DFT results

At the HSE06 hybrid DFT level, a missing C atom (VC) in 4H-SiC (4H polytype, charge +1, spin 1/2, on the quasi-cubic site of C, about Cs symmetry, nucleus: Si with 3 C at 1.86 to 1.91 Å, 3.04 Å from the atom with the most spin) (remark: the isotropic part lacks core polarization) shows a ²⁹Si HFC A_xx (principal value of smallest magnitude) of -79.9 MHz, a median-magnitude eigenvalue of A(²⁹Si) of -81.8 MHz and a largest-magnitude principal value of the ²⁹Si hyperfine tensor of -121 MHz.
At the HSE06 hybrid DFT level, the F-O pair (Fᵢ–Oᵢ) in Si-I (charge 0, spin 1/2, about Cs symmetry, nucleus: Si with 3 Si at 2.31 to 2.33 Å and 1 F at 2.40 Å, with the most spin) (remark: this charge is never the stable one; the isotropic part lacks core polarization) shows a ²⁹Si HFC A_xx (principal value of smallest magnitude) of -87.9 MHz, a median-magnitude eigenvalue of A(²⁹Si) of -88.0 MHz and a largest-magnitude principal value of the ²⁹Si hyperfine tensor of -222 MHz.
According to HSE06 hybrid DFT, the B-Ge pair (BSi–GeSi) in α-quartz SiO₂ (P3₂21) (charge 0, spin 1/2, about C1 symmetry, nucleus: Si with 4 O at 1.61 to 1.62 Å, 4.35 Å from the atom with the most spin) (remark: the isotropic part lacks core polarization) has a ²⁹Si HFC A_xx (principal value of smallest magnitude) of 0.97 MHz, a median-magnitude eigenvalue of A(²⁹Si) of 1.39 MHz and a largest-magnitude principal value of the ²⁹Si hyperfine tensor of 1.45 MHz.
At the HSE06 hybrid DFT level, P on Si's site in beta-Si3N4 (P63/m) (charge -2, spin 1/2, about C1 symmetry, nucleus: Si with 4 N at 1.72 to 1.75 Å, 2.59 Å from the atom with the most spin) (remark: this charge is never the stable one; the isotropic part lacks core polarization) shows a ²⁹Si HFC A_xx (principal value of smallest magnitude) of -10.5 MHz, a median-magnitude eigenvalue of A(²⁹Si) of -11.4 MHz and a largest-magnitude principal value of the ²⁹Si hyperfine tensor of -17.2 MHz.
According to HSE06 hybrid DFT, the Al-H pair (Al_Si–Hᵢ) in sinoite (Si₂N₂O) (charge +1, spin 1/2, about C1 symmetry, nucleus: Si with 1 O at 1.61 Å and 3 N at 1.70 to 1.77 Å, 1.77 Å from the atom with the most spin) (remark: the isotropic part lacks core polarization) has a ²⁹Si HFC A_xx (principal value of smallest magnitude) of 25.4 MHz, a median-magnitude eigenvalue of A(²⁹Si) of 26.0 MHz and a largest-magnitude principal value of the ²⁹Si hyperfine tensor of 26.8 MHz.
At the HSE06 hybrid DFT level, interstitial Si in zinc-blende SiGe (F-43m) (an ordered alloy, charge +1, spin 1/2, about C1 symmetry, nucleus: Si with 4 Ge at 2.39 to 2.41 Å, 3.29 Å from the atom with the most spin) (remark: this charge is never the stable one; sensitive to the k-mesh; the isotropic part lacks core polarization) shows a ²⁹Si HFC A_xx (principal value of smallest magnitude) of -18.8 MHz, a median-magnitude eigenvalue of A(²⁹Si) of -19.6 MHz and a largest-magnitude principal value of the ²⁹Si hyperfine tensor of -19.7 MHz.